SevenNet-l3i5+D3(BJ) (machine-learned potential) predicts that Cs3RbPd2Se4 in Cm has a volume of 31.4 Å³ per atom. HSE predicts that the (10-10) surface of LaNi2Ga in P63/mmc (3.6 Å film) (remark: doubtful: it includes the strain energy of another functional's geometry) has a surface energy of 1.50 J/m².